otherwise clean 2×2-reconstructed InP(111)A, reaction C2H5* → H* + C2H4(g) (β-hydride elimination; the group's β H atom goes to a surface P atom that is bonded to its site) at two bonded surface atoms (In-C2H5 and bare P), 1.80 nm² cell by r2SCAN+rVV10 => interatomic distance of the newly created H-P bond in the reaction product 1.42 Å
the aqueous cleavage of the Ge-O bond of Ge(OGeH3)(OH)2-OGeH3 (a cluster model of GeO2) by HF with H3O⁺, 3 further explicit waters, etchant at 1 mol/L, its parts already together, associative path by ωB97M-V/SMD//B3LYP-D4 (remark: this method missed its lab check) => overall free-energy barrier ΔG‡ (25 °C, largest climb from the reactants or any earlier minimum) 27.0 kJ/mol, log₁₀(k_TST/s⁻¹) per bond (25 °C, [preassociated etchant] = 1 M) 8.1